Computed values

HSE predicts that interstitial Mg in Ga3AlP4 (space group P-43m) (an ordered alloy) has a distance from the Mg atom to its nearest neighbour, P (charge 0) of 2.37 Å.